[HSE06 on r²SCAN geometries] a-In–Ga–Zn–O with cation ratio In:Ga:Zn = 4:1:1, In atom (bonded to 6 O; 2.85 Å from the defect) at interstitial H (charge -1; as a hydroxyl; nearest metals Ga at 2.4 Å, In at 2.7 Å, In at 2.7 Å, In at 2.9 Å and In at 3.1 Å) (remark: such values missed their lab check, which had only other elements; a learned potential made the glass; metals trap two of the electrons, and in HSE06 such forms are almost never as stable as charge +1; includes a lasting rearrangement of the glass): quadrupole coupling constant C_Q of ¹¹⁵In = -300 MHz
[DFT-HSE06] rutile GeO2 [P42/mnm], Tc on Ge's site, charge +1, spin 1, about C2h symmetry, nucleus: O with 1 Tc at 1.91 Å and 2 Ge at 1.91 Å, 1.91 Å from the atom with the most spin, mean of 2 alike (remark: the ground state is unsure): principal component of A(¹⁷O) with the smallest absolute value = -1.61 MHz, oxygen-17 hyperfine interaction tensor eigenvalue with the middle absolute value = 3.09 MHz, principal component of A(¹⁷O) with the largest absolute value = 9.03 MHz, core correction A1c to the ¹⁷O Fermi-contact hyperfine coupling = -1.16 MHz
[HSE06 on r²SCAN geometries] SiGe (F-43m) with a substitutional magnesium concentration of 1.5×10²¹ cm⁻³ (6.25% of the germanium sublattice), ordered alloy, periodically repeated neutral dopants, lattice constants fixed at the undoped r2SCAN values, no SOC (remark: not checked against measurements; unreliable, as the coarse k-mesh may polarize the carriers falsely; its carriers are neither clearly free nor bound): net magnetic moment per dopant = 2 Bohr magnetons, Mg local moment = 0.06 Bohr magnetons, magnetic moment on the ligands of Mg = 0.44 Bohr magnetons
[DFT-r2SCAN] tetragonal InAlP2 [P-4m2], Co_i center: Co–P nearest-neighbour bond length for charge +2 = 2.35 Å, Co–P nearest-neighbour bond length for charge +1 = 2.31 Å, Co–P nearest-neighbour bond length for charge 0 = 2.26 Å
[r²SCAN + transition-state theory] interstitial H in amorphous In-Ti oxide (In:Ti = 5:1), 155-atom sample no. 5 (remark: a learned potential made the glass; the activation energy is too high, to judge by measurements on In-Ga-Zn oxides): activation energy for defect diffusion (charge +1, 100–400 °C) = 1.32 eV, lg(D0 / cm² s⁻¹), charge state +1, Arrhenius fit over 100–400 °C = -0.7
[DFT-r2SCAN] orthorhombic ZrSi2 (zirconium disilicide) [Cmcm], interstitial Cl diffusion, resting state: Cl_Si + kicked-out Si (remark: not checked against measurements; reaching this path from the most stable site may cost more): activation energy for migration along [100] neglecting zero-point energy = 1.14 eV, ZPE-corrected diffusion barrier along [100] = 1.13 eV
[LAK with a full core hole on r²SCAN geometries] amorphous In-Zn-O with In:Zn = 5:1, O atom (neighbours In at 2.13 Å (which has 5 O), In at 2.21 Å (5 O), In at 2.22 Å (6 O), In at 2.23 Å (6 O)), pristine, quenched model 7, 1 eV broadening, energies calibrated against the measured ZnO peak (remark: not checked against measurements; a learned potential made the glass): peak absorption cross section at the oxygen K edge (1st peak out of 3) = 1.20 Mb, oxygen K-edge photoabsorption cross section at peak 2 of 3 = 0.76 Mb, O K-edge NEXAFS cross section at the 3rd of 3 maxima = 0.41 Mb
[ωB97X-D3(BJ)] metathesis reaction WOF4 + BCl3 → WOClF3 + BCl2F in the gas phase: R_W–F (reacting bond in reactant 1) = 1.85 Å, BO_Mayer(W–F) of the reacting bond in reactant 1 = 1.02, W Hirshfeld charge (first reactant) = 1.01 e, length of the reacting B–Cl bond in the second reactant = 1.74 Å, Mayer bond order of the second reactant's reacting boron–chlorine bond = 1.33, Hirshfeld charge on B in the second reactant = 0.16 e
[r²SCAN on HSE06 geometries] 3C-gallium monophosphide, P_Ga center, charge +1, spin 1/2, about C3v symmetry, nucleus: Ga with 4 P at 2.35 to 2.43 Å, 4.57 Å from the atom with the most spin, mean of 6 alike: net unpaired spin inside the atomic Voronoi polyhedron = 0.001 electrons
[ωB97M-V//r²SCAN+rVV10] α-cristobalite SiO2(101) with 4.9 Q3 silanols (single Si-OH) per nm², reaction O-SiMe2(OMe)* + O3 → O-SiMe(OMe)(OOOMe)* (oxidant's insertion; following O-H* + SiMe2(OMe)2 → O-SiMe2(OMe)* + MeOH; the grafted Si is bonded to one O of the surface), 1.63 nm² surface cell (remark: not checked against measurements): reactant adsorption energy (negative if bound) = -0.27 eV, reaction energy relative to the separated reactants = -3.29 eV
[ωB97M-V//ωB97X-D3(BJ)] gas-phase dissociative electron attachment e⁻ + P(iPr)3 → P(iPr)2 + iPr⁻ (remark: not checked against measurements): thermochemical threshold at 0 K = 3.10 eV
[PBEsol (partly with r²SCAN force constants) + T-matrix and Boltzmann transport] zinc-blende aluminium antimonide, Ge_Al center, q = -1, Ge relaxed off-site to a vacancy–interstitial-like geometry, no electron–phonon scattering, defect density 1e20 cm⁻³, T = 300 K, relaxation time approximation (remark: the same calculation in r2SCAN missed its lab check on dopants that give free carriers; the defect's scattering is probably a little low; from a small supercell, whose images affect the defect strongly): frequency at which the cumulative κL reaches 50% of its total = 0.81 THz, phonon mean free path ℓ at which the normalised accumulated κ is 50% = 540 nm
[DFT-r2SCAN] amorphous InGaZnO4, O atom (neighbours Ga at 1.85 Å (which has 4 O), Zn at 1.99 Å (4 O), Zn at 2.00 Å (4 O), In at 2.44 Å (5 O); 1.94 Å from the defect) at an O vacancy (charge +2; the missing O was bonded to 1 In and 2 Zn; nearest metals Zn at 2.0 Å, In at 2.2 Å, Zn at 2.4 Å, Ga at 2.7 Å and Ga at 2.7 Å) (remark: not checked against measurements; a learned potential made the glass; without the cell's charged background, about 0.2 eV higher per unit of positive charge; with the core hole its sign may differ): initial-state O 1s core-level shift (CLS) from the mean O binding energy in the defect-free film = 0.70 eV, initial-state chemical shift of the O 1s XPS binding energy from the same atom's defect-free value = 0.49 eV
[DFT-r2SCAN] Mg/Nb co-substituted Pca2₁ HfO2 (Mg on 3.12% of cation sites, Nb on 6.25% of cation sites), fully relaxed, single Hf29Nb2MgO64 SQS (remark: not checked against measurements): orientationally averaged ε∞ = 4.79
[DFT-HSE06] rutile tin(IV) oxide, Mn_Sn center, charge 0, spin 3/2, about D2h symmetry, nucleus: Sn with 6 O at 2.05 to 2.09 Å, 3.67 Å from the atom with the most spin, mean of 4 alike (remark: the isotropic part lacks core polarization): isotropic component of the tin-119 hyperfine tensor = -15.4 MHz, ¹¹⁹Sn dipolar hyperfine coupling T (A∥ = a_iso + 2T) = -0.88 MHz
[DFT-r2SCAN] non-crystalline In2O3, O atom (bonded to 3 In at 2.06 to 2.10 Å), undefected host, quenched structure no. 5 (remark: such values missed their lab check; a learned potential made the glass): electric quadrupole coupling constant C_Q of the O-17 nucleus = 5.21 MHz, quadrupolar asymmetry parameter ηQ = 0.24